Calculations on Ni4SiB (space group No. 62) with r2SCAN yield an optical absorption per unit volume of a small spherical particle in water between 400 and 700 nm of 16 μm²/μm³ and an optical absorption per unit volume of a small spherical particle in water between 700 and 1350 nm of 6.6 μm²/μm³. Calculations on Tl2GeAs2Te6 (space group No. 147) with r²SCAN+rVV10 yield an optical absorption per unit volume of a small spherical particle in water between 400 and 700 nm of 8.0 μm²/μm³ and an optical absorption per unit volume of a small spherical particle in water between 700 and 1350 nm of 3.2 μm²/μm³. Calculations on MgZrGa2 (space group P4/mmm) with r2SCAN yield an optical absorption per unit volume of a small spherical particle in water between 400 and 700 nm of 11 μm²/μm³ and an optical absorption per unit volume of a small spherical particle in water between 700 and 1350 nm of 6.2 μm²/μm³. Calculations on PdPtGa (space group No. 62) with r2SCAN yield an optical absorption per unit volume of a small spherical particle in water between 400 and 700 nm of 18 μm²/μm³ and an optical absorption per unit volume of a small spherical particle in water between 700 and 1350 nm of 4.5 μm²/μm³.